DFT results

We ran PBE0-D3(BJ)//ωB97X-D3(BJ) on the gas-phase DEA channel SiF4(py) + e⁻ → F⁻ + SiF3(py) (py: pyridine) (remark: not checked against measurements) and found that its Eth (thermochemical, 0 K) is 2.23 eV.
We ran HSE06 (partly with r2SCAN force constants) + T-matrix and Boltzmann transport on an interstitial oxygen atom (O_i) in diamond (C) (neutral point defects, number density 1·10²⁰ cm⁻³) (remark: the same calculation in r2SCAN missed its lab check; from a small supercell, whose images affect the defect strongly) and found that its reduction in lattice thermal conductivity at room temperature is 58 % and its Δ(1/κ) at room temperature is 0.53 m K/kW.
When tetragonal Ag2 Ca1 Ge2 (space group I4/mmm, no. 139) is calculated with r2SCAN + spin-orbit coupling (remark: not checked against measurements), the combined area of the spin-up and spin-down Fermi surfaces is 19.6 Å⁻², the average Fermi velocity is 9.33 ×10⁵ m/s and the Fermi-level DOS per atom is 0.270 states/(eV atom).
When HfCl4 adsorbed on Si0.5Ge0.5(100)-(2×1), with one Cl on each dimer atom (coverage 0.82 per nm², intact) is calculated with HSE06-D3//r2SCAN+rVV10 (remark: not checked against measurements; one random arrangement of the alloy), the ΔE_ads (negative means binding) is -0.46 eV.
We ran transition-state theory on ωB97M-V//r2SCAN+rVV10 on the reaction Si-H* + SiCl4 → Si-SiCl3* + HCl on Si(100)-(2×1):H with one H per dimer atom (cell footprint 1.18 nm², gas pressure set to 10 Pa) (remark: r2SCAN+rVV10 missed its lab check on sticking probabilities; an upper limit; other bonds change too; with estimated vibrations) and found that its log10(k/s⁻¹) from the adsorbed state at 250 °C is -8.6.
We ran scalar-relativistic r2SCAN on the isolated neutral Si–Tl diatomic system (different orbitals for different spins, lowest state found) and found that its excess of α over β electrons at an interatomic distance of 0.25 Å is 1, its excess of α over β electrons at an interatomic distance of 0.3 Å is 1, its excess of α over β electrons at an interatomic distance of 0.35 Å is 1, its excess of α over β electrons at an interatomic distance of 0.4 Å is 1, its excess of α over β electrons at an interatomic distance of 0.45 Å is 1 and its excess of α over β electrons at an interatomic distance of 0.5 Å is 1.
When the abstraction reaction IrCl3 + H → IrCl2 + HCl in the gas phase is calculated with transition-state theory with Eckart tunneling on PW6B95-D3(BJ)//ωB97X-D3(BJ) (remark: not checked against measurements; in ωB97M-V at 300 °C it's limited by collisions, so only an upper bound; overstated, as the saddle lies below the reactants; strong spin-orbit coupling is left out), the log10 of the high-pressure-limit rate constant (cm³ molecule⁻¹ s⁻¹) at 100 °C is -8.7, the log10 of the high-pressure-limit rate constant (cm³ molecule⁻¹ s⁻¹) at 200 °C is -8.6, the log10 of the high-pressure-limit rate constant (cm³ molecule⁻¹ s⁻¹) at 300 °C is -8.6 and the log10 of the high-pressure-limit rate constant (cm³ molecule⁻¹ s⁻¹) at 400 °C is -8.5.
When an interstitial sodium atom (Na_i) in diamond-cubic Ge is calculated with r2SCAN with HSE06 band edges (remark: a lower state may be missing; this method missed its lab check), the most positive stable charge state is 1 e and the lowest stable charge state is 0.00 e.
We ran DFT-LDA on ZrO2 (Pca2₁) doped with Ti at 6.25% of the cation sublattice ((111) thin film under -2% biaxial strain, one quasirandom Zr30Ti2O64 supercell) (remark: not checked against measurements) and found that its unit-cell edge length a is 5.156 Å, its cell length b is 4.958 Å and its c-axis lattice parameter is 4.978 Å.
When the gas-phase dissociative electron attachment e⁻ + AlH(NMe2) → AlH⁻ + NMe2 is calculated with CCSD(T)//ωB97X-D3(BJ) (remark: not checked against measurements), the Eth (thermochemical, 0 K) is 2.31 eV.
When a Zn atom (bonded to 4 O; 3.81 Å from the defect) at an O vacancy (charge 0; the missing O was bonded to 1 In, 1 Ga and 2 Zn; nearest metals Zn at 1.4 Å, Zn at 1.7 Å, In at 2.3 Å, Ga at 2.7 Å and Ga at 3.1 Å) in InGaZnO4 quenched into the amorphous state at 3 K ps⁻¹ is calculated with r2SCAN meta-GGA (remark: such values missed their lab check; a learned potential made the glass; includes a lasting rearrangement of the glass), the ⁶⁷Zn C_Q is 24.9 MHz and the ηQ is 0.27.
We ran r2SCAN+rVV10 on a surface O atom (bonded to H and 2 Zn; donating an H bond to O; 0.2 Å above the adsorbate-free surface's top heavy atom) beside reacted EtOH (split into C2H5O (on Zn) and H (on O)) on hydroxylated wurtzite ZnO(0001) (5.6 bridging OH/nm²) (coverage 0.92 × 10¹⁴ cm⁻²) (remark: the slab has an unscreened polarization field; other products may be lower) and found that its bond distance R(O–H) is 0.97 Å, its shortest O-Zn bond distance is 1.98 Å, its distance from O to its farthest bonded Zn neighbor is 2.06 Å and its length of the hydrogen bond donated to oxygen, measured between H and the acceptor is 1.89 Å.
When the reaction MoCl5 → MoCl4* + Cl* at a full inhibitor layer of trimethoxy(phenyl)silane (bound by SiPh(OMe)3 → SiC9H13O3* + ½ H2; 1.3 per nm²), less one molecule per cell, on clean (110) facet of Mo (cell footprint 1.54 nm², gas pressure set to 10 Pa) is calculated with transition-state theory on rev-vdW-DF2//r2SCAN+rVV10 (remark: not checked against measurements; an upper limit; other bonds change too; the adsorbed precursor is ionized, so this holds only at about one per cell; with estimated vibrations), the log10 of the net rate per site in s⁻¹ at 250 °C, for this reaction in the absence of competing ones is 4.1, the log10 of the net rate per site in s⁻¹ at 400 °C, for this reaction in the absence of competing ones is 4.1 and the log10 of the net rate per site in s⁻¹ at 550 °C, for this reaction in the absence of competing ones is 4.0.
We ran LAK on r2SCAN geometries on an O atom (bonded to 3 In and 1 Ga; 2.54 Å from the defect) at an O vacancy holding two H (charge 0; as two H on metals; the missing O was bonded to 4 In; nearest metals In at 1.9 Å, In at 2.2 Å, In at 2.4 Å, In at 2.4 Å and Ga at 3.4 Å) in In-Ga-Zn oxide (amorphous, 3:1:2 metal atomic ratio) (remark: such values missed their lab check; a learned potential made the glass) and found that its C_Q (e²qQ/h) of ¹⁷O is -2.43 MHz.
We ran r2SCAN meta-GGA on an interstitial nitrogen atom (N_i) in cubic Cu (space group Fm-3m, no. 225) (most favorable position, N 6-fold coordinated by Cu, with respect to N in gaseous N2) (remark: this method missed its lab check on heats of solution) and found that its solution energy without ZPE correction is 1.97 eV and its solution energy E_sol including zero-point energy is 1.99 eV.
When the reaction O-[C3H9Si]* + HfCp(NMe2)3 → O-Hf(C5H5)(NMe2)2* + [C3H9Si]NMe2 (HfCp(NMe2)3 = (cyclopentadienyl)tris(dimethylamido)hafnium) at a full inhibitor layer of (dimethylamino)trimethylsilane (bound by SiMe3(NMe2) + H* → SiC3H9* + C2H7N; 2.5 per nm²) on amorphous HfO2 with 6.7 OH per 100 Å² of surface (cell footprint 1.19 nm², gas pressure set to 10 Pa) is calculated with transition-state theory on r2SCAN+rVV10 (remark: not checked against measurements; a higher saddle may lie on the way; from a constrained structure, not a true saddle; one patch of a glass that a learned potential made; other bonds change too; the separated products may be too high; the true top may be higher; with estimated vibrations), the log10 of the net rate per site in s⁻¹ at 150 °C, for this reaction in the absence of competing ones is -28.4, the log10 of the net rate per site in s⁻¹ at 250 °C, for this reaction in the absence of competing ones is -24.3 and the log10 of the net rate per site in s⁻¹ at 350 °C, for this reaction in the absence of competing ones is -21.6.
We ran ωB97M-V//ωB97X-D3(BJ) on gaseous GaF3(py) (name: trifluoro(pyridine)gallium) and found that its cation total energy change from the neutral's equilibrium geometry to its own (a weakly bound complex of fragments) is -0.39 eV and its anion relaxation energy (E_relaxed − E_neutral geometry) is -0.40 eV.
When the reaction O-H* + SiH2Me2 → O-SiHMe2* + H2 (first ligand exchange) on OH-covered a-SiO2 with 4.1 OH sites per nm² (simulation cell of area 1.45 nm²) is calculated with HSE06-D3(BJ)//r2SCAN+rVV10 with a CCSD(T) cluster correction (remark: not checked against measurements; one patch of a glass that a learned potential made), the adsorption energy prior to reaction (negative values indicate binding) is -0.69 eV, the reaction energy from separated reactants to separated products is -1.33 eV, the reaction energy from isolated reactants to adsorbed products (before desorption) is -1.38 eV and the desorption energy of the gaseous byproduct is 0.05 eV.
When an In atom (neighbours O at 2.08, 2.09, 2.14, 2.15 and 2.46 Å; H at 2.02 Å; nearest metal In at 3.16 Å; 2.02 Å from the defect) at an O vacancy holding one H (charge 0; as H on metal; the missing O was bonded to 3 In; nearest metals In at 2.0 Å, In at 2.3 Å, In at 2.5 Å, In at 3.0 Å and In at 3.5 Å) in amorphous In-Ga-Zn oxide (In:Ga:Zn = 3:2:1) is calculated with r2SCAN meta-GGA (remark: not checked against measurements; a learned potential made the glass; it may ionize in a larger cell; this method's Ga and In couplings were 30 to 70% too small in two measured radicals; the isotropic part lacks core polarization; this form is never the stable one in HSE06), the isotropic hyperfine constant A_iso of ¹¹⁵In is 222 MHz, the ¹¹⁵In A-tensor principal value (smallest by absolute value) is 203 MHz, the ¹¹⁵In hyperfine interaction along the principal axis of second-strongest coupling is 205 MHz and the A_max(¹¹⁵In) (hyperfine principal value of largest magnitude) is 259 MHz.
We ran HSE06 hybrid DFT on an O vacancy with added H near the interface of SiO2 on Si(001) (model 2) (Si side of interface 1, d = 0.8 Å) (remark: one site in one model; the passivant doesn't stay bonded at the defect) and found that its net spin moment, q = -1 is 0.00 Bohr magnetons, its closest-neighbor bond length of the H atom, to Si, charge state -1 is 1.486 Å and its IAO charge on the hydrogen atom (q = -1) is -0.09 e.
We ran ωB97X-D3(BJ) on the saddle point for the gas-phase Zn(C2H5)2 + N2H4 → Zn(NH2NH)(C2H5) + C2H6 protonolysis reaction (reaction path with 2S+1 = 1) and found that its breaking Zn–C bond length is 2.24 Å, its Mayer bond index of the breaking Zn···C bond is 0.47, its breaking H–N bond length is 1.31 Å, its Mayer bond index of the breaking H···N bond is 0.39, its d(Zn–N) of the forming bond is 2.03 Å and its Mayer bond order of the developing zinc–nitrogen bond is 0.55.
We ran harmonic transition-state theory on r2SCAN+rVV10//rev-vdW-DF2 on the reaction Al(CH3O)(CH3)2* → Al(CH3)2* + CH3O* on Al-terminated Al3Ta(110) (remark: the same calculation in rev-vdW-DF2 missed its lab check on barriers) and found that its base-10 logarithm of the forward reaction rate constant in s⁻¹ at 200 °C is 3.7, its base-10 logarithm of the forward reaction rate constant in s⁻¹ at 300 °C is 5.2, its base-10 logarithm of the forward reaction rate constant in s⁻¹ at 400 °C is 6.3, its log10(k_rev/s⁻¹) at 300 °C, per site at unit coverages is 10.5 and its log10 of the reaction probability per incident gas molecule at 300 °C is 0.0.
When substitutional platinum on the aluminum site (Pt_Al) in tetragonal Al2 Cu1 (space group I4/mcm, no. 140) is calculated with RPBE + defect scattering theory (remark: not checked against measurements), the isotropic average of the dilute-limit defect resistivity per at.% is 6.93 μΩ cm per at.%.
When the gas-phase dissociative ionization e⁻ + GaMe → Ga⁺ + CH3 + 2 e⁻ is calculated with ωB97M-V//ωB97X-D3(BJ) (remark: not checked against measurements), the Eth (thermochemical, 0 K) is 8.59 eV.